Relaxed structures from a DFT study of Cr at the (11-21)[1-100] symmetric tilt grain boundary in hcp Ru

They can include metastable forms and reference structures, such as a clean host or a free molecule. Learned potentials proposed many of the starting structures, and made any amorphous part.

A periodic cell (CrRu159, net moment 0.8 μB), relaxed in r2SCAN with the first 28 atoms held:
160
Lattice="9.3673 0 0 -4.6836 8.9433 0 0 0 25.8807" pbc="T T T"
Ru 2.342 2.517 0
Ru 7.025 2.517 0
Ru 0 6.989 0
Ru 4.684 6.989 0
Ru 1.033 0.376 0.723
Ru 5.717 0.376 0.723
Ru -1.309 4.848 0.723
Ru 3.375 4.848 0.723
Ru 0.158 2.822 1.337
Ru 4.842 2.822 1.337
Ru -2.184 7.294 1.337
Ru 2.5 7.294 1.337
Ru 3.35 0.806 1.944
Ru 8.034 0.806 1.944
Ru 1.008 5.278 1.944
Ru 5.692 5.278 1.944
Ru 1.333 0.806 23.937
Ru 6.017 0.806 23.937
Ru -1.008 5.278 23.937
Ru 3.675 5.278 23.937
Ru -0.158 2.822 24.543
Ru 4.526 2.822 24.543
Ru -2.5 7.294 24.543
Ru 2.184 7.294 24.543
Ru 3.65 0.376 25.157
Ru 8.334 0.376 25.157
Ru 1.309 4.848 25.157
Ru 5.992 4.848 25.157
Ru 2.496 3.228 2.606
Ru 7.18 3.227 2.607
Ru 0.154 7.698 2.607
Ru 4.838 7.698 2.608
Ru 0.971 1.201 3.248
Ru 5.653 1.2 3.25
Ru -1.371 5.671 3.249
Ru 3.312 5.672 3.249
Ru 0.188 3.654 3.887
Ru 4.872 3.655 3.887
Ru -2.154 8.126 3.885
Ru 2.529 8.126 3.886
Ru 3.308 1.623 4.538
Ru 7.991 1.624 4.541
Ru 0.966 6.095 4.54
Ru 5.65 6.095 4.54
Ru 2.525 4.066 5.189
Ru 7.208 4.066 5.192
Ru 0.183 8.535 5.192
Ru 4.867 8.539 5.19
Ru 0.969 2.036 5.836
Ru 5.65 2.035 5.835
Ru -1.372 6.508 5.834
Ru 3.31 6.505 5.833
Ru 2.523 0.001 6.47
Ru 7.205 0.003 6.47
Ru 0.179 4.472 6.474
Ru 4.864 4.473 6.471
Ru 3.308 2.436 7.109
Ru 7.998 2.441 7.117
Ru 0.967 6.912 7.107
Ru 5.651 6.915 7.107
Ru 0.184 0.408 7.754
Ru 4.867 0.407 7.753
Ru -2.152 4.877 7.763
Ru 2.525 4.878 7.751
Ru 0.955 2.851 8.402
Ru 5.653 2.853 8.409
Ru -1.377 7.313 8.405
Ru 3.309 7.321 8.402
Ru 2.529 0.822 9.053
Ru 7.215 0.826 9.056
Ru 0.175 5.285 9.057
Ru 4.874 5.293 9.053
Cr -1.374 3.268 9.692
Ru 3.317 3.275 9.69
Ru -3.713 7.745 9.692
Ru 0.971 7.744 9.695
Ru 4.839 1.248 10.332
Ru 0.141 1.259 10.329
Ru -2.18 5.713 10.324
Ru 2.497 5.718 10.33
Ru 1.004 3.67 10.996
Ru 5.696 3.665 10.978
Ru -1.334 8.141 10.994
Ru 3.347 8.149 10.989
Ru 2.495 1.654 11.597
Ru 7.185 1.668 11.579
Ru 0.161 6.128 11.598
Ru 4.839 6.126 11.6
Ru -1.294 4.098 12.206
Ru 3.377 4.099 12.215
Ru -3.647 8.572 12.218
Ru 1.043 8.574 12.222
Ru -0.012 1.951 12.942
Ru 4.665 1.956 12.947
Ru -2.35 6.423 12.94
Ru 2.342 6.426 12.938
Ru 1.303 4.093 13.654
Ru 5.995 4.085 13.653
Ru -1.036 8.56 13.659
Ru 3.648 8.56 13.661
Ru 2.183 1.643 14.268
Ru 6.863 1.639 14.268
Ru -0.163 6.114 14.274
Ru 4.527 6.111 14.273
Ru -1.011 3.657 14.883
Ru 3.676 3.659 14.886
Ru -3.351 8.131 14.881
Ru 1.331 8.13 14.882
Ru -0.16 1.238 15.545
Ru 4.523 1.238 15.545
Ru -2.499 5.709 15.543
Ru 2.184 5.71 15.544
Ru 1.371 3.264 16.183
Ru 6.053 3.264 16.18
Ru -0.974 7.736 16.187
Ru 3.711 7.736 16.185
Ru 2.151 0.812 16.824
Ru 6.835 0.812 16.822
Ru -0.189 5.284 16.824
Ru 4.494 5.284 16.825
Ru -0.968 2.844 17.475
Ru 3.715 2.844 17.477
Ru -3.31 7.315 17.477
Ru 1.374 7.315 17.477
Ru -0.186 0.401 18.127
Ru 4.498 0.401 18.128
Ru -2.528 4.873 18.126
Ru 2.156 4.873 18.127
Ru 1.371 2.435 18.771
Ru 6.055 2.434 18.771
Ru -0.97 6.905 18.771
Ru 3.713 6.906 18.772
Ru -0.182 4.466 19.408
Ru 4.501 4.467 19.408
Ru -2.524 8.939 19.408
Ru 2.159 8.939 19.408
Ru -0.971 2.031 20.045
Ru 3.712 2.031 20.045
Ru -3.313 6.503 20.045
Ru 1.371 6.503 20.045
Ru 2.156 4.062 20.69
Ru 6.84 4.062 20.69
Ru -0.186 8.534 20.69
Ru 4.498 8.534 20.69
Ru 1.375 1.621 21.34
Ru 6.058 1.621 21.34
Ru -0.967 6.092 21.34
Ru 3.717 6.092 21.34
Ru -0.189 3.651 21.993
Ru 4.494 3.651 21.993
Ru -2.531 8.123 21.993
Ru 2.153 8.123 21.993
Ru 3.712 1.199 22.632
Ru 8.395 1.199 22.632
Ru 1.37 5.671 22.632
Ru 6.054 5.671 22.632
Ru 2.185 3.225 23.273
Ru 6.868 3.225 23.273
Ru -0.157 7.697 23.273
Ru 4.526 7.697 23.273

A slab (CrRu159, net moment 3.3 μB), relaxed in r2SCAN with the first 28 atoms held:
160
Lattice="9.3673 0 0 -4.6836 8.9433 0 0 0 37.85" pbc="T T F"
Ru 1.324 0.808 16.659
Ru 6.008 0.808 16.659
Ru -1.018 5.279 16.659
Ru 3.666 5.279 16.659
Ru -0.171 2.824 17.26
Ru 4.512 2.824 17.26
Ru -2.513 7.295 17.26
Ru 2.17 7.295 17.26
Ru 3.639 0.375 17.881
Ru 8.323 0.375 17.881
Ru 1.298 4.847 17.881
Ru 5.981 4.847 17.881
Ru 2.342 2.521 18.608
Ru 7.025 2.521 18.608
Ru 0 6.993 18.608
Ru 4.683 6.993 18.608
Ru 1.017 0.392 19.326
Ru 5.701 0.392 19.326
Ru -1.324 4.863 19.326
Ru 3.359 4.863 19.326
Ru 0.151 2.844 19.934
Ru 4.834 2.844 19.934
Ru -2.191 7.316 19.934
Ru 2.492 7.316 19.934
Ru 3.34 0.829 20.549
Ru 8.024 0.829 20.549
Ru 0.998 5.301 20.549
Ru 5.682 5.301 20.549
Cr 1.346 4.018 6.423
Ru 6.064 4.057 6.485
Ru -0.968 8.511 6.489
Ru 3.717 8.518 6.485
Ru 6.837 1.618 7.046
Ru 2.18 1.609 7.06
Ru -0.2 6.114 7.071
Ru 4.489 6.108 7.057
Ru -0.991 3.684 7.644
Ru 3.761 3.681 7.631
Ru -3.298 8.139 7.613
Ru 1.387 8.132 7.606
Ru -0.182 1.224 8.222
Ru 4.514 1.205 8.226
Ru -2.529 5.699 8.23
Ru 2.163 5.691 8.231
Ru 1.347 3.25 8.925
Ru 6.031 3.253 8.916
Ru -0.991 7.731 8.928
Ru 3.696 7.734 8.923
Ru 2.139 0.814 9.543
Ru 6.824 0.81 9.541
Ru -0.196 5.282 9.546
Ru 4.486 5.29 9.55
Ru -0.979 2.84 10.195
Ru 3.708 2.843 10.191
Ru -3.32 7.311 10.203
Ru 1.363 7.313 10.2
Ru -0.197 0.407 10.841
Ru 4.488 0.398 10.839
Ru -2.541 4.878 10.842
Ru 2.144 4.88 10.836
Ru 1.365 2.436 11.49
Ru 6.048 2.433 11.501
Ru -0.978 6.902 11.499
Ru 3.704 6.906 11.499
Ru -0.194 4.465 12.129
Ru 4.489 4.465 12.129
Ru -2.535 8.941 12.133
Ru 2.148 8.939 12.132
Ru -0.982 2.03 12.767
Ru 3.705 2.03 12.766
Ru -3.323 6.502 12.768
Ru 1.361 6.501 12.768
Ru 2.147 4.061 13.413
Ru 6.829 4.062 13.413
Ru -0.196 8.533 13.412
Ru 4.489 8.534 13.411
Ru 1.364 1.621 14.062
Ru 6.047 1.618 14.065
Ru -0.978 6.09 14.065
Ru 3.706 6.091 14.065
Ru -0.199 3.65 14.714
Ru 4.485 3.651 14.715
Ru -2.541 8.123 14.715
Ru 2.143 8.122 14.716
Ru 3.701 1.199 15.353
Ru 8.385 1.198 15.353
Ru 1.359 5.669 15.354
Ru 6.042 5.669 15.355
Ru 2.177 3.227 15.994
Ru 6.862 3.226 15.995
Ru -0.165 7.698 15.995
Ru 4.519 7.698 15.995
Ru 2.49 3.248 21.212
Ru 7.174 3.247 21.212
Ru 0.148 7.719 21.212
Ru 4.832 7.719 21.213
Ru -1.38 5.693 21.85
Ru 3.304 5.693 21.85
Ru 0.962 1.221 21.85
Ru 5.645 1.221 21.85
Ru 0.177 3.672 22.487
Ru 4.861 3.672 22.487
Ru -2.165 8.143 22.487
Ru 2.519 8.143 22.487
Ru 3.298 1.64 23.141
Ru 7.982 1.64 23.141
Ru 0.956 6.112 23.141
Ru 5.64 6.111 23.141
Ru 2.517 4.081 23.789
Ru 7.201 4.081 23.789
Ru 0.175 8.552 23.789
Ru 4.859 8.552 23.789
Ru 0.957 2.053 24.435
Ru 5.641 2.053 24.435
Ru -1.385 6.524 24.435
Ru 3.299 6.524 24.435
Ru 2.515 0.02 25.076
Ru 7.198 0.02 25.076
Ru 0.173 4.492 25.076
Ru 4.856 4.492 25.076
Ru 3.3 2.455 25.716
Ru 7.984 2.456 25.716
Ru 0.958 6.927 25.716
Ru 5.642 6.927 25.716
Ru 0.176 0.423 26.351
Ru 4.86 0.423 26.351
Ru -2.166 4.894 26.351
Ru 2.518 4.894 26.351
Ru 0.955 2.869 27.009
Ru 5.639 2.869 27.009
Ru -1.387 7.341 27.009
Ru 3.297 7.341 27.009
Ru 2.519 0.831 27.65
Ru 7.203 0.831 27.65
Ru 0.178 5.303 27.65
Ru 4.861 5.302 27.65
Ru -1.389 3.279 28.304
Ru 3.294 3.279 28.304
Ru -3.731 7.751 28.304
Ru 0.953 7.751 28.304
Ru 0.163 1.25 28.927
Ru 4.847 1.25 28.927
Ru -2.178 5.721 28.927
Ru 2.505 5.721 28.927
Ru 0.974 3.682 29.625
Ru 5.658 3.681 29.625
Ru -1.368 8.153 29.625
Ru 3.316 8.153 29.625
Ru 2.541 1.672 30.236
Ru 7.225 1.672 30.236
Ru 0.199 6.144 30.236
Ru 4.883 6.144 30.236
Ru -1.375 4.098 30.796
Ru 3.309 4.098 30.796
Ru -3.718 8.571 30.796
Ru 0.967 8.57 30.796
Ru 0.185 2.038 31.352
Ru 4.868 2.038 31.352
Ru -2.158 6.509 31.352
Ru 2.527 6.51 31.352

A slab (CrRu159, net moment 3.9 μB), relaxed in r2SCAN with the first 28 atoms held:
160
Lattice="9.3673 0 0 -4.6836 8.9433 0 0 0 37.85" pbc="T T F"
Ru 1.324 0.808 16.659
Ru 6.008 0.808 16.659
Ru -1.018 5.279 16.659
Ru 3.666 5.279 16.659
Ru -0.171 2.824 17.26
Ru 4.512 2.824 17.26
Ru -2.513 7.295 17.26
Ru 2.17 7.295 17.26
Ru 3.639 0.375 17.881
Ru 8.323 0.375 17.881
Ru 1.298 4.847 17.881
Ru 5.981 4.847 17.881
Ru 2.342 2.521 18.608
Ru 7.025 2.521 18.608
Ru 0 6.993 18.608
Ru 4.683 6.993 18.608
Ru 1.017 0.392 19.326
Ru 5.701 0.392 19.326
Ru -1.324 4.863 19.326
Ru 3.359 4.863 19.326
Ru 0.151 2.844 19.934
Ru 4.834 2.844 19.934
Ru -2.191 7.316 19.934
Ru 2.492 7.316 19.934
Ru 3.34 0.829 20.549
Ru 8.024 0.829 20.549
Ru 0.998 5.301 20.549
Ru 5.682 5.301 20.549
Ru 1.373 4.048 6.498
Ru 6.057 4.047 6.497
Ru -0.969 8.519 6.498
Ru 3.716 8.52 6.498
Ru 2.156 1.637 7.053
Ru 6.84 1.637 7.053
Ru -0.186 6.109 7.053
Ru 4.497 6.109 7.053
Ru -0.954 3.683 7.612
Ru 3.73 3.683 7.612
Ru -3.296 8.154 7.612
Ru 1.388 8.154 7.612
Ru -0.179 1.22 8.223
Ru 4.504 1.22 8.223
Ru -2.521 5.691 8.223
Ru 2.163 5.691 8.223
Ru 1.352 3.259 8.922
Ru 6.036 3.259 8.921
Ru -0.989 7.731 8.922
Ru 3.694 7.731 8.922
Ru 2.14 0.817 9.546
Ru 6.824 0.817 9.546
Ru -0.201 5.289 9.546
Ru 4.482 5.289 9.546
Ru -0.976 2.84 10.2
Ru 3.708 2.84 10.2
Ru -3.318 7.312 10.2
Ru 1.366 7.312 10.2
Ru -0.197 0.406 10.84
Ru 4.486 0.407 10.84
Ru -2.539 4.878 10.84
Ru 2.144 4.878 10.84
Ru 1.364 2.434 11.5
Ru 6.047 2.434 11.5
Ru -0.978 6.905 11.5
Ru 3.705 6.906 11.5
Ru -0.194 4.467 12.13
Ru 4.49 4.467 12.13
Ru -2.536 8.939 12.13
Ru 2.148 8.939 12.13
Ru -0.981 2.031 12.766
Ru 3.703 2.031 12.766
Ru -3.322 6.503 12.766
Ru 1.361 6.503 12.766
Ru 2.146 4.063 13.412
Ru 6.83 4.063 13.412
Ru -0.196 8.534 13.412
Ru 4.488 8.534 13.412
Ru 1.364 1.619 14.065
Ru 6.048 1.62 14.065
Ru -0.978 6.091 14.065
Ru 3.706 6.091 14.065
Ru -0.199 3.651 14.716
Ru 4.484 3.651 14.715
Ru -2.541 8.122 14.716
Ru 2.142 8.122 14.716
Ru 3.701 1.198 15.355
Ru 8.385 1.198 15.355
Ru 1.359 5.67 15.355
Ru 6.043 5.67 15.354
Ru 2.178 3.227 15.995
Ru 6.861 3.226 15.995
Ru -0.164 7.698 15.995
Ru 4.519 7.698 15.996
Ru 2.489 3.248 21.212
Ru 7.174 3.247 21.212
Ru 0.148 7.719 21.212
Ru 4.832 7.72 21.214
Ru 5.646 1.221 21.849
Ru -1.38 5.693 21.85
Ru 0.962 1.221 21.85
Ru 3.304 5.693 21.85
Ru 0.176 3.671 22.486
Ru 4.861 3.672 22.486
Ru -2.164 8.143 22.488
Ru 2.519 8.144 22.487
Ru 3.299 1.641 23.142
Ru 7.981 1.64 23.143
Ru 0.957 6.112 23.14
Ru 5.64 6.111 23.14
Ru 2.518 4.081 23.789
Ru 7.201 4.08 23.789
Ru 0.174 8.552 23.787
Ru 4.859 8.553 23.792
Ru 0.959 2.053 24.437
Ru 5.641 2.053 24.434
Ru -1.384 6.522 24.436
Ru 3.299 6.525 24.434
Ru 2.517 0.02 25.077
Ru 7.197 0.022 25.078
Ru 0.172 4.493 25.076
Ru 4.856 4.491 25.075
Ru 3.299 2.455 25.715
Ru 7.985 2.454 25.718
Ru 0.958 6.926 25.714
Ru 5.644 6.928 25.714
Ru -2.165 4.896 26.348
Ru 0.172 0.424 26.356
Ru 4.861 0.42 26.353
Ru 2.519 4.897 26.351
Ru 0.952 2.867 27.019
Ru 5.639 2.868 27.008
Ru -1.386 7.338 27.006
Ru 3.297 7.341 27.007
Ru 7.21 0.83 27.648
Ru 0.178 5.295 27.65
Ru 4.86 5.3 27.65
Ru 2.52 0.834 27.657
Ru -1.381 3.272 28.303
Ru 3.292 3.279 28.3
Ru 0.957 7.748 28.303
Ru -3.735 7.754 28.305
Ru 4.849 1.247 28.924
Cr 0.159 1.251 28.918
Ru -2.18 5.723 28.921
Ru 2.51 5.715 28.924
Ru 0.962 3.68 29.619
Ru 5.662 3.683 29.616
Ru -1.363 8.147 29.616
Ru 3.32 8.148 29.615
Ru 2.527 1.663 30.222
Ru 7.251 1.669 30.239
Ru 0.201 6.144 30.236
Ru 4.884 6.152 30.226
Ru -1.384 4.12 30.782
Ru 3.316 4.08 30.79
Ru -3.712 8.58 30.768
Ru 0.973 8.562 30.789
Ru 0.162 1.99 31.286
Ru 4.869 2.045 31.345
Ru -2.165 6.517 31.359
Ru 2.519 6.496 31.355

A slab (CrRu160, net moment 3 μB), relaxed in r2SCAN with the first 28 atoms held:
161
Lattice="9.3673 0 0 -4.6836 8.9433 0 0 0 37.85" pbc="T T F"
Ru 1.324 0.808 16.659
Ru 6.008 0.808 16.659
Ru -1.018 5.279 16.659
Ru 3.666 5.279 16.659
Ru -0.171 2.824 17.26
Ru 4.512 2.824 17.26
Ru -2.513 7.295 17.26
Ru 2.17 7.295 17.26
Ru 3.639 0.375 17.881
Ru 8.323 0.375 17.881
Ru 1.298 4.847 17.881
Ru 5.981 4.847 17.881
Ru 2.342 2.521 18.608
Ru 7.025 2.521 18.608
Ru 0 6.993 18.608
Ru 4.683 6.993 18.608
Ru 1.017 0.392 19.326
Ru 5.701 0.392 19.326
Ru -1.324 4.863 19.326
Ru 3.359 4.863 19.326
Ru 0.151 2.844 19.934
Ru 4.834 2.844 19.934
Ru -2.191 7.316 19.934
Ru 2.492 7.316 19.934
Ru 3.34 0.829 20.549
Ru 8.024 0.829 20.549
Ru 0.998 5.301 20.549
Ru 5.682 5.301 20.549
Ru 1.373 4.047 6.498
Ru 6.056 4.047 6.498
Ru -0.969 8.518 6.498
Ru 3.716 8.52 6.498
Ru 2.156 1.637 7.053
Ru 6.84 1.637 7.053
Ru -0.186 6.109 7.053
Ru 4.497 6.11 7.053
Ru -0.954 3.683 7.612
Ru 3.73 3.683 7.612
Ru -3.296 8.154 7.612
Ru 1.388 8.154 7.612
Ru -0.179 1.22 8.223
Ru 4.504 1.22 8.223
Ru -2.521 5.691 8.223
Ru 2.162 5.691 8.223
Ru 1.352 3.259 8.922
Ru 6.036 3.259 8.922
Ru -0.989 7.731 8.922
Ru 3.694 7.731 8.922
Ru 2.14 0.817 9.546
Ru 6.824 0.817 9.546
Ru -0.202 5.289 9.546
Ru 4.482 5.289 9.546
Ru -0.976 2.84 10.2
Ru 3.707 2.84 10.2
Ru -3.318 7.312 10.2
Ru 1.366 7.312 10.2
Ru -0.198 0.406 10.841
Ru 4.486 0.407 10.84
Ru -2.539 4.878 10.84
Ru 2.144 4.878 10.84
Ru 1.363 2.434 11.5
Ru 6.047 2.434 11.5
Ru -0.978 6.905 11.5
Ru 3.705 6.905 11.5
Ru -0.194 4.467 12.13
Ru 4.49 4.467 12.13
Ru -2.536 8.939 12.13
Ru 2.148 8.939 12.13
Ru -0.981 2.031 12.766
Ru 3.703 2.031 12.766
Ru -3.323 6.503 12.766
Ru 1.361 6.503 12.766
Ru 2.146 4.063 13.412
Ru 6.829 4.063 13.412
Ru -0.196 8.534 13.412
Ru 4.488 8.534 13.412
Ru 1.364 1.619 14.065
Ru 6.048 1.619 14.065
Ru -0.978 6.091 14.065
Ru 3.706 6.091 14.065
Ru -0.199 3.651 14.716
Ru 4.484 3.651 14.716
Ru -2.541 8.122 14.716
Ru 2.142 8.122 14.716
Ru 3.701 1.198 15.355
Ru 8.385 1.198 15.354
Ru 1.359 5.67 15.355
Ru 6.043 5.67 15.354
Ru 2.178 3.226 15.995
Ru 6.861 3.227 15.995
Ru -0.165 7.698 15.995
Ru 4.519 7.698 15.995
Ru 2.49 3.249 21.213
Ru 7.174 3.248 21.212
Ru 0.147 7.719 21.212
Ru 4.832 7.719 21.212
Ru 0.962 1.221 21.85
Ru 5.645 1.222 21.852
Ru -1.381 5.694 21.85
Ru 3.303 5.693 21.851
Ru 0.177 3.672 22.488
Ru 4.861 3.672 22.488
Ru -2.164 8.145 22.487
Ru 2.519 8.145 22.488
Ru 3.299 1.641 23.143
Ru 7.983 1.641 23.144
Ru 0.958 6.112 23.142
Ru 5.641 6.111 23.139
Ru 2.519 4.08 23.79
Ru 7.2 4.08 23.789
Ru 0.175 8.555 23.79
Ru 4.859 8.552 23.791
Ru 0.957 2.053 24.435
Ru 5.642 2.051 24.436
Ru -1.383 6.521 24.431
Ru 3.299 6.525 24.432
Ru 2.512 0.022 25.07
Ru 7.201 0.019 25.077
Ru 0.173 4.489 25.075
Ru 4.857 4.492 25.076
Ru 3.301 2.455 25.718
Ru 7.983 2.454 25.72
Ru 0.956 6.929 25.717
Ru 5.644 6.93 25.712
Ru 0.177 0.424 26.351
Ru 4.864 0.428 26.364
Ru -2.165 4.892 26.353
Ru 2.518 4.892 26.351
Ru 0.954 2.87 27.016
Ru 5.641 2.875 27.019
Ru -1.385 7.337 26.987
Ru 3.297 7.334 27.013
Ru 2.519 0.834 27.647
Ru 4.857 5.314 27.648
Ru 7.202 0.83 27.662
Ru 0.177 5.301 27.659
Ru -1.381 3.277 28.308
Ru 3.299 3.275 28.302
Ru -3.733 7.741 28.296
Ru 0.954 7.75 28.306
Ru 4.849 1.252 28.932
Ru -2.181 5.72 28.908
Ru 2.504 5.72 28.916
Ru 0.167 1.236 28.956
Ru 0.972 3.675 29.629
Ru 5.666 3.702 29.611
Ru -1.373 8.146 29.584
Ru 3.319 8.135 29.607
Ru 2.505 1.641 30.223
Ru 7.251 1.657 30.227
Ru 0.197 6.114 30.238
Ru 4.884 6.14 30.251
Ru -1.387 4.12 30.8
Ru 3.311 4.12 30.781
Ru -3.708 8.546 30.82
Ru 0.9 8.574 30.837
Ru 2.504 6.519 31.348
Ru 0.16 2.019 31.383
Ru -2.149 6.529 31.375
Cr 4.858 2.066 31.455
Ru -1.363 8.929 32.013

A slab (CrRu159, net moment 0.8 μB), relaxed in r2SCAN with the first 28 atoms held:
160
Lattice="9.3673 0 0 -4.6836 8.9433 0 0 0 37.85" pbc="T T F"
Ru 1.324 0.808 16.659
Ru 6.008 0.808 16.659
Ru -1.018 5.279 16.659
Ru 3.666 5.279 16.659
Ru -0.171 2.824 17.26
Ru 4.512 2.824 17.26
Ru -2.513 7.295 17.26
Ru 2.17 7.295 17.26
Ru 3.639 0.375 17.881
Ru 8.323 0.375 17.881
Ru 1.298 4.847 17.881
Ru 5.981 4.847 17.881
Ru 2.342 2.521 18.608
Ru 7.025 2.521 18.608
Ru 0 6.993 18.608
Ru 4.683 6.993 18.608
Ru 1.017 0.392 19.326
Ru 5.701 0.392 19.326
Ru -1.324 4.863 19.326
Ru 3.359 4.863 19.326
Ru 0.151 2.844 19.934
Ru 4.834 2.844 19.934
Ru -2.191 7.316 19.934
Ru 2.492 7.316 19.934
Ru 3.34 0.829 20.549
Ru 8.024 0.829 20.549
Ru 0.998 5.301 20.549
Ru 5.682 5.301 20.549
Cr 1.343 4.018 6.42
Ru 6.06 4.053 6.488
Ru -0.972 8.508 6.492
Ru 3.717 8.521 6.487
Ru 6.84 1.621 7.046
Ru 2.18 1.615 7.061
Ru -0.196 6.112 7.073
Ru 4.491 6.106 7.058
Ru 3.765 3.68 7.635
Ru -3.295 8.139 7.612
Ru 1.389 8.134 7.609
Ru -0.988 3.68 7.651
Ru -0.178 1.226 8.221
Ru 4.514 1.206 8.225
Ru -2.529 5.699 8.229
Ru 2.161 5.691 8.222
Ru 1.344 3.254 8.922
Ru 6.026 3.256 8.912
Ru -0.992 7.732 8.928
Ru 3.692 7.734 8.921
Ru 2.139 0.818 9.543
Ru 6.823 0.813 9.542
Ru -0.199 5.284 9.549
Ru 4.485 5.292 9.552
Ru -0.978 2.84 10.197
Ru 3.708 2.843 10.193
Ru -3.32 7.313 10.203
Ru 1.364 7.314 10.2
Ru -0.197 0.407 10.841
Ru 4.489 0.398 10.839
Ru -2.54 4.878 10.842
Ru 2.144 4.88 10.836
Ru 1.365 2.437 11.489
Ru 6.048 2.433 11.502
Ru -0.978 6.902 11.5
Ru 3.704 6.907 11.5
Ru -0.194 4.465 12.13
Ru 4.489 4.466 12.13
Ru -2.535 8.942 12.133
Ru 2.148 8.94 12.132
Ru -0.982 2.03 12.768
Ru 3.705 2.031 12.767
Ru -3.323 6.503 12.768
Ru 1.361 6.501 12.767
Ru 2.146 4.061 13.412
Ru 6.829 4.063 13.413
Ru -0.195 8.533 13.412
Ru 4.489 8.535 13.411
Ru 1.364 1.621 14.062
Ru 6.047 1.619 14.065
Ru -0.978 6.091 14.066
Ru 3.706 6.091 14.065
Ru -0.199 3.65 14.714
Ru 4.485 3.651 14.715
Ru -2.541 8.123 14.715
Ru 2.143 8.122 14.716
Ru 3.701 1.199 15.353
Ru 8.385 1.199 15.353
Ru 1.359 5.669 15.354
Ru 6.043 5.669 15.355
Ru 2.177 3.227 15.993
Ru 6.861 3.226 15.995
Ru -0.165 7.698 15.995
Ru 4.519 7.698 15.996
Ru 2.49 3.248 21.212
Ru 7.174 3.247 21.212
Ru 0.148 7.72 21.212
Ru 4.832 7.719 21.213
Ru -1.38 5.693 21.85
Ru 3.304 5.693 21.85
Ru 0.962 1.222 21.85
Ru 5.645 1.222 21.85
Ru 0.177 3.672 22.487
Ru 4.861 3.672 22.487
Ru -2.165 8.143 22.487
Ru 2.519 8.143 22.487
Ru 3.298 1.64 23.141
Ru 7.982 1.64 23.141
Ru 0.957 6.112 23.141
Ru 5.64 6.112 23.141
Ru 2.517 4.081 23.789
Ru 7.201 4.081 23.789
Ru 0.175 8.553 23.789
Ru 4.859 8.553 23.789
Ru 0.957 2.053 24.435
Ru 5.641 2.053 24.435
Ru -1.385 6.525 24.435
Ru 3.299 6.524 24.435
Ru 2.515 0.02 25.076
Ru 7.198 0.02 25.076
Ru 0.173 4.492 25.076
Ru 4.857 4.492 25.076
Ru 3.3 2.456 25.716
Ru 7.984 2.456 25.716
Ru 0.958 6.927 25.716
Ru 5.642 6.927 25.716
Ru 0.177 0.423 26.352
Ru 4.86 0.423 26.352
Ru -2.165 4.895 26.352
Ru 2.518 4.895 26.352
Ru 0.956 2.869 27.009
Ru 5.639 2.869 27.009
Ru -1.386 7.34 27.009
Ru 3.298 7.34 27.009
Ru 2.519 0.831 27.65
Ru 7.203 0.831 27.65
Ru 0.178 5.302 27.65
Ru 4.861 5.302 27.65
Ru -1.39 3.28 28.303
Ru 3.294 3.28 28.303
Ru -3.732 7.751 28.303
Ru 0.952 7.751 28.303
Ru 0.162 1.251 28.927
Ru 4.846 1.251 28.927
Ru -2.179 5.722 28.927
Ru 2.504 5.722 28.927
Ru 0.976 3.682 29.626
Ru 5.66 3.682 29.626
Ru -1.366 8.153 29.626
Ru 3.318 8.153 29.626
Ru 2.541 1.67 30.234
Ru 7.225 1.67 30.234
Ru 0.2 6.141 30.234
Ru 4.883 6.141 30.234
Ru -1.375 4.093 30.792
Ru 3.308 4.093 30.792
Ru -3.717 8.565 30.792
Ru 0.967 8.565 30.792
Ru 0.183 2.039 31.358
Ru 4.867 2.039 31.358
Ru -2.159 6.51 31.358
Ru 2.525 6.511 31.358
